First-principles data

formula; symmetry; case; theory; remark; result
W; Im-3m; Be on W's site at the coherent twin boundary on (112); r²SCAN; -; "Bader charge of Be (on the site nearest the fault plane) 1.12 e; distance from Be to its nearest atom (on the site nearest the fault plane) 2.721 Å; Bader charge of Be (far from the fault) 1.04 e; distance from Be to its nearest atom (far from the fault) 2.735 Å; relaxation volume (far from the fault) -4.6 Å³"
CH2NH2* ⟶ CHNH2* + H* at the Si-terminated (011) facet of RhSi (MnP structure type, lattice constants b < a < c); -; -; optB88-vdW//rev-vdW-DF2; the same calculation in rev-vdW-DF2 missed its lab check; activation barrier from the adsorbed reactant 0.83 eV
C2H6 adsorbed on the Pt(111) surface; -; -; detailed balance with unit sticking on rev-vdW-DF2; this method missed its lab check on binding energies; "log10 of the desorption rate constant in s⁻¹ (200 °C) 11.2; log10 of the desorption rate constant in s⁻¹ (300 °C) 11.6; log10 of the desorption rate constant in s⁻¹ (400 °C) 11.9"
a-HfO2 slab with 6.7 surface OH per nm²; -; "reaction O-H* + HfCp(OMe)3 → O-Hf(OMe)3* + CpH (HfCp(OMe)3 = (cyclopentadienyl)trimethoxohafnium) at a full inhibitor layer of bis(dimethylamino)dimethylsilane (bound by SiMe2(NMe2)2 + H* → SiC4H12N* + C2H7N; 1.7 per nm²), less one molecule per cell,, cell footprint 1.19 nm²"; HSE06-D3(BJ)//r2SCAN+rVV10; "not checked against measurements; a higher saddle may lie on the way; one patch of a glass that a learned potential made"; "transition-state energy (relative to the separated reactants) -0.72 eV; activation barrier (from the adsorbed state) 1.29 eV; shift of the transition-state energy by the inhibitor (inhibited less uninhibited surface, each at its best site) 0.88 eV"
Al3Y; P63/mmc; Y vacancy; r2SCAN + transition-state theory with r2SCAN vibrations; "this method missed its lab check on diffusion in compounds; a lower path may exist; an unusually large prefactor, for which the harmonic approximation is untested"; log10 of the defect's own diffusion coefficient in cm²/s at 300 °C (in the basal plane) -31.4
AlN(0001), with three F for every four top Al atoms; -; etch step *AlF + *N + HF(g) + H2O(g) → *AlF-F + *N-H + H2O(g) (HF splitting its H-F bond over AlF and N, with H2O as the proton's relay), at a site with one N that starts bonded to Al at 1.91, Al at 1.93, Al at 1.94 and Al at 1.95 Å, 1.00 nm² cell; RPBE//r2SCAN+rVV10; "not checked against measurements; other bonds change too; the polar slab has an unscreened field"; reaction energy (from the separated reactants to the separated products, at the best site found) -0.23 eV
elemental silicon-I; -; oxygen interstitial complexed with aluminum on a lattice site, charge state 0, total spin 1/2, point group approx. Cs; PBEsol on HSE06 geometries; "this charge is never the stable one; probably depends on the cell's size; sensitive to the k-mesh"; "net spin on all the Al atoms 0.07 electrons; net spin on all the O atoms 0.01 electrons; net spin on all the Si atoms 0.92 electrons"
gas-phase silyl group transfer between TaF5 and SiH4 producing Ta(SiH3)F4 and HF; -; -; transition-state theory with Eckart tunneling on PBE0-D3(BJ)//ωB97X-D3(BJ); not checked against measurements; "log10 of the rate constant in cm³ molecule⁻¹ s⁻¹ (100 °C, high-pressure limit) -36.6; log10 of the rate constant in cm³ molecule⁻¹ s⁻¹ (200 °C, high-pressure limit) -31.4; log10 of the rate constant in cm³ molecule⁻¹ s⁻¹ (300 °C, high-pressure limit) -28.0; log10 of the rate constant in cm³ molecule⁻¹ s⁻¹ (400 °C, high-pressure limit) -25.5"
oxygen vacancy, low-density amorphous InGaZnO4, 5.53 g/cc; -; mean across samples; HISS; "a learned potential made the glass; not checked against measurements"; long-range migration barrier from the deepest site (charge +2) 1.69 eV
single Ir self-adatom on Ir(111) under 3% biaxial tension; -; -; RPBE; the same calculation in r2SCAN+rVV10 missed its lab check on metal adatoms; adsorption energy from the free atom (negative if bound) -5.330 eV
CH4(ads) on surface-fluorinated wurtzite-structure ZnO(10-10) with 11.9 F per 100 Å²; -; intact molecule, surface coverage 0.75 nm^-2; r2SCAN+rVV10; the surface is metastable, as it has a lower form; "net Bader charge on the adsorbate 0.02 e; vacuum level shift on adsorption -0.09 eV"
alpha-aluminum(III) oxide; -; nitrogen atom occupying an oxygen lattice site complexed with a germanium atom occupying an aluminum lattice site, charge state 0; r²SCAN; such values missed their lab check; "initial-state O 1s binding-energy shift from the perfect crystal (one atom 2.2 Å from the defect's centre) 0.23 eV; initial-state O 1s binding-energy shift from the perfect crystal (one atom 2.3 Å from the defect's centre, the lower in value of 2 sorts there) 0.34 eV; initial-state O 1s binding-energy shift from the perfect crystal (mean over 2 atoms 2.3 Å from the defect's centre, the higher in value of 2 sorts there) 0.66 eV; initial-state O 1s binding-energy shift from the perfect crystal (one atom 2.8 Å from the defect's centre) -0.24 eV; initial-state O 1s binding-energy shift from the perfect crystal (one atom 2.9 Å from the defect's centre) 0.45 eV; initial-state O 1s binding-energy shift from the perfect crystal (mean over 2 atoms 3.0 Å from the defect's centre) -0.09 eV"
otherwise H-covered 4H-SiC(0001); -; reaction Cl* + H* → HCl(g) (recombinative desorption) at two neighbouring top atoms (Si-Cl and Si-H), 0.98 nm² cell; r2SCAN+rVV10; "not checked against measurements; its electronic state is in doubt"; reaction energy (to the separated products) 4.18 eV
amorphous In-Ga-Zn oxide (In:Ga:Zn = 2:1:1); -; "In atom (with a share of the trapped electrons; neighbours O at 2.10, 2.15, 2.15 and 2.18 Å; nearest metal In at 2.91 Å; 1.9 Å from the defect) at an O vacancy (charge 0; the missing O was bonded to 4 In; nearest metals In at 1.9 Å, In at 2.2 Å, In at 2.6 Å, In at 2.7 Å and Zn at 3.2 Å)"; r²SCAN; "not checked against measurements; a learned potential made the glass; with the core hole its sign may differ"; "initial-state In 1s binding-energy shift (relative to its element's mean in the defect-free film) 0.11 eV; initial-state In 1s binding-energy shift (relative to the same atom without the defect) -0.04 eV"
reaction Sc(acac)2* → Sc(CH3C(O)CHC(CH2)O)(acac)* + H* on Al/Sc-terminated Al3Sc(111); -; acac: acetylacetonate; harmonic transition-state theory on optB88-vdW//rev-vdW-DF2; the same calculation in rev-vdW-DF2 missed its lab check on barriers; "log10 of the forward rate constant in s⁻¹ (200 °C) 8.0; log10 of the forward rate constant in s⁻¹ (300 °C) 9.0; log10 of the forward rate constant in s⁻¹ (400 °C) 9.6; log10 of the backward rate constant in s⁻¹ (300 °C, per site at unit coverages) 6.0"
pristine (100) surface of TiN; -; "bis(tert-butylimido)bis(dimethylamido)molybdenum adsorbed on a full inhibitor layer of butylphosphonic acid (bound by BuPO3H2 → PC4H10O3* + ½ H2; 5.6 per nm²), less one molecule per cell,, cell footprint 1.78 nm²"; transition-state theory on r2SCAN+rVV10; "not checked against measurements; with estimated vibrations"; log10 of the rate constant of molecular desorption in s⁻¹ (150 °C) 12.5